{"compound": "the aqueous oxidation of the Si-Si bond of Si(GeH3)2(OH)-SiH3 (a cluster model of SiGe) by peracetic acid", "system": "3 further explicit waters, etchant at 1 mol/L, multistep oxidation", "method": "ωB97M-V/C-PCM//B3LYP-D4", "remark": "this method missed its lab check; the change with temperature is unreliable", "log10 of the Eyring rate per bond in s⁻¹ (80 °C, 1 mol/L of etchant)": -4.0}
{"compound": "monoclinic ZrO2", "system": "pair made of an interstitial hydrogen atom and a silicon-for-zirconium substitution, charge +1, C1 symmetry, local vibrational mode: the highest of 6, mainly a stretch of O-H", "method": "r2SCAN meta-GGA", "share of the mode's kinetic energy (on the defect's H)": 0.94, "share of the mode's kinetic energy (on an O 0.99 Å from the defect's H)": 0.06}
{"compound": "gaseous Cu(vtms)⁺", "system": "rearranged, cation of: (vinyltrimethylsilane)copper", "method": "ωB97M-V//ωB97X-D3(BJ)", "ground-state spin multiplicity": 1}
{"compound": "reaction Mo(PhEt)* + O* → Mo* + cyclo[C(CH2CH3)CHCH(O)CHCHCH]* on Mo(111)", "system": "PhEt: ethylbenzene", "method": "harmonic transition-state theory on r2SCAN+rVV10//rev-vdW-DF2", "remark": "the same calculation in rev-vdW-DF2 missed its lab check on barriers; the saddle is only one stage's, and another may be higher; DFT didn't follow the whole path; an earlier saddle may be higher", "log10 of the forward rate constant in s⁻¹ (200 °C, per site at unit coverages)": -13.8, "log10 of the forward rate constant in s⁻¹ (300 °C, per site at unit coverages)": -9.2, "log10 of the forward rate constant in s⁻¹ (400 °C, per site at unit coverages)": -5.9, "log10 of the backward rate constant in s⁻¹ (300 °C, per site at unit coverages)": 6.0}
{"compound": "the aqueous oxidation of the Si-Si bond of Si(AsH2)(SiH3)(OH)-SiH3 (a cluster model of silicon with arsenic) by HO2⁻", "system": "3 further explicit waters, etchant at 1 mol/L, multistep oxidation", "method": "LC-ωPBE-D3(BJ)/SMD//B3LYP-D4", "remark": "this method missed its lab check", "Gibbs energy barrier at 25 °C (largest rise from the reactants or any minimum reached first) [kJ/mol]": 50.5, "log10 of the Eyring rate per bond in s⁻¹ (25 °C, 1 mol/L of etchant)": 3.9}
{"compound": "gas-phase reaction TiMe(OMe)3 → TiMe(OMe)2 + OMe", "method": "ωB97M(2)//PBE0-D3(BJ)", "remark": "not checked against measurements", "bond dissociation enthalpy at 298 K [kJ/mol]": 424.9}
{"compound": "AlN(0001) with 3/4 ML NH2 and 1/4 ML NH3 on the top-layer Al atoms", "system": "MoO2Cl2 adsorbed, lateral cell area: 1.00 nm²", "method": "r2SCAN+rVV10", "remark": "includes a surface proton's move; the polar slab has an unscreened field", "change in the cell's dipole moment on adsorption (positive if its positive end points outward) [e Å]": -1.58, "zero-point correction to the adsorption energy [eV]": 0.07, "harmonic entropy of adsorption (250 °C, 1 bar) [J/(mol K)]": -216}
{"compound": "germanium–hydrogen bond cleavage by NH3 in aqueous media for germanium modeled as a GeH(GeH3)2–H cluster", "system": "3 extra explicit H2O, [etchant] = 1 M, direct route, no adduct", "method": "LC-ωPBE-D3(BJ)/SMD//B3LYP-D4", "remark": "this method missed its lab check; the change with temperature is unreliable; ωB97M-V's barriers for Ge and SiGe are far above those from measured etch rates", "log10 of the Eyring rate per bond in s⁻¹ (80 °C, 1 mol/L of etchant)": -14.6}
{"compound": "amorphous SiO2 with 4.1 OH groups/nm²", "system": "Hf atom (in C2H6HfO2; bonded to 2 O, and to 3 O of the surface) of the adsorbed product of the step O-H* + O-Hf(OMe)3* → (O)2Hf(OMe)2* + MeOH (earlier: Hf(OMe)4 monomer binds at O-H and loses OMe as MeOH), θ = 0.69 nm⁻²", "method": "HSE06 ΔSCF on r2SCAN+rVV10 geometries", "remark": "not checked against measurements; one small patch, and a learned potential made the glass; the surface is metastable, as it has a lower form; the product may have lower forms; less sure for a transition metal in a compound", "core-level Hf 4f7/2 binding-energy shift (relative to Hf bonded to 4 O in gaseous Hf(OMe)4) [eV]": 0.98}
{"compound": "(111) slab in vacuum with 5 cation layers cleaved from bulk cubic HfO2 (space group P-43m)", "system": "at +1.5% biaxial strain, bare, held to its symmetry", "method": "r2SCAN+rVV10", "remark": "not checked against measurements; keeps its phase only while its symmetry is held", "surface energy (mean of both faces, relative to the equally strained crystal) [J/m2]": 1.61, "energy relative to the bulk monoclinic (P21/c) phase without strain [meV per cation]": 625.0, "energy above the lowest structure found for this film [meV per cation]": 57, "vacuum level at the polarization's positive face minus that at its negative face [eV]": 0.05}
{"compound": "clean W(110) surface", "system": "reaction SiMe(NMe2)3 → C7H20N3Si* + H* (by C-H scission; SiMe(NMe2)3 = tris(dimethylamino)(methyl)silane), lateral cell area: 1.13 nm²", "method": "r2SCAN+rVV10", "remark": "not checked against measurements", "reaction energy (from the separated reactants to the adsorbed products, with the surface annealed) [eV]": -2.82}
{"compound": "amorphous Ga2O3", "system": "O atom (neighbours Ga at 1.84 Å (which has 4 O), Ga at 1.91 Å (5 O), Ga at 1.96 Å (3 O); 3.28 Å from the defect) at an O vacancy (charge +1; the missing O was bonded to 3 Ga; nearest metals Ga at 1.7 Å, Ga at 2.5 Å, Ga at 2.6 Å, Ga at 3.6 Å and Ga at 3.6 Å)", "method": "r2SCAN meta-GGA", "remark": "a learned potential made the glass; this form is never the stable one in HSE06", "net s spin on the atom (in its PAW sphere) [electrons]": 0.009, "net p spin on the atom (in its PAW sphere) [electrons]": 0.046}